hexagonal CaAuAs [P63mc, hexagonal]
functional: SevenNet-l3i5 (machine-learned potential)
bulk modulus B: 51 GPa

hexagonal Ti6ZnBi2 [P-62m, hexagonal]
functional: SevenNet-0 (machine-learned potential)
bulk modulus B: 111 GPa

cubic Ba2CoOsO6 [Fm-3m, cubic]
functional: SevenNet-0 (machine-learned potential)
bulk modulus B: 95 GPa

hexagonal Co5Al [P-62m, hexagonal]
functional: PBEsol
bulk modulus B: 213 GPa

TaNbC2 [P-6m2]
functional: PET-OMAD-S (machine-learned potential)
bulk modulus B: 300 GPa

Eu4MgIn3 [R-3m]
functional: PBEsol
bulk modulus B: 36 GPa

cubic MnCo2Si [Fm-3m, cubic], at the lattice parameters of MnRh2Si
functional: PBEsol
bulk modulus B: 87 GPa

tetragonal Li2MgCdAs2 [P-4m2, tetragonal]
functional: PBEsol
bulk modulus B: 51 GPa

monoclinic RuCo2Ni2 [C2/m, monoclinic]
functional: PET-OMat-S (machine-learned potential)
bulk modulus B: 170 GPa

Mg2InN [R-3m]
functional: HSE06
bulk modulus B: 65 GPa

monoclinic CoSi2 [C2/m, monoclinic]
functional: r2SCAN
bulk modulus B: 174 GPa
experimental value: CoSi2 (Fm-3m): bulk modulus 158 GPa (298 K, 660 Å film on Si(100), from fitted C11 and C12, Brillouin scattering)

rhombohedral Na2CdSnCl6 [R3, rhombohedral]
functional: r2SCAN
bulk modulus B: 30 GPa

monoclinic Mg3Zn4Te7 [Cm, monoclinic], at the lattice parameters of Cd3Zn4Te7
functional: HSE06
bulk modulus B: 39 GPa

Ru2CuAl6 [C2/m], C2/m order
functional: PBEsol
bulk modulus B: 116 GPa

trigonal Ac2SiI2 [P-3m1, trigonal], at the lattice parameters of Ac2SiBr2
functional: rev-vdW-DF2
bulk modulus B: 52 GPa

Ta6FeSb2 [P-62m]
functional: PBEsol
bulk modulus B: 197 GPa

rock-salt GaAs
functional: GFN1-xTB (tight binding)
bulk modulus B: 68 GPa
experimental value: GaAs (cubic, F-43m): bulk modulus 75 GPa

Ag2SnSe2Te [Cmc21]
functional: MACE-MPA-0 (machine-learned potential)
bulk modulus B: 37 GPa

orthorhombic GeSi7C2 [Imm2, orthorhombic]
functional: PET-OMat-S (machine-learned potential)
bulk modulus B: 108 GPa

cubic Ca6AlSnO2 [Fm-3m, cubic]
functional: PET-OMat-S (machine-learned potential)
bulk modulus B: 51 GPa

orthorhombic TaHf2Cr4Mo [Pmmm, orthorhombic], at the lattice parameters of TaNb2Cr4Mo
functional: PBEsol
bulk modulus B: 230 GPa

monoclinic Mo6C5 [C2/m, monoclinic], at the lattice parameters of Nb6C5
functional: SevenNet-l3i5 (machine-learned potential)
bulk modulus B: 138 GPa

tetragonal Pt5Pd [P4/mmm, tetragonal]
functional: r2SCAN
bulk modulus B: 257 GPa

TaMoSi2C4 [P3m1]
functional: PBEsol
bulk modulus B: 214 GPa

hexagonal LaBiIn2O6 [P-6m2, hexagonal]
functional: SevenNet-l3i5 (machine-learned potential)
bulk modulus B: 126 GPa

rhombohedral Ag3Ni3Al [R3m, rhombohedral]
functional: SevenNet-l3i5 (machine-learned potential)
bulk modulus B: 103 GPa

orthorhombic ZnZrO3 [Pnma, orthorhombic]
functional: MACE-MPA-0 (machine-learned potential)
bulk modulus B: 170 GPa

AlSe2 [P-1]
functional: rev-vdW-DF2
bulk modulus B: 21 GPa

CrIr5As [P4/mmm]
functional: PET-OMat-S (machine-learned potential)
bulk modulus B: 238 GPa

Au4In [I4/m]
functional: PET-OMAD-S (machine-learned potential)
bulk modulus B: 132 GPa

orthorhombic Ba3SnS4 [Pmm2, orthorhombic]
functional: SevenNet-0 (machine-learned potential)
bulk modulus B: 36 GPa

rhombohedral BaNiC2O6 [R-3m, rhombohedral]
functional: MACE-MPA-0 (machine-learned potential)
remark: not the ground state
bulk modulus B: 76 GPa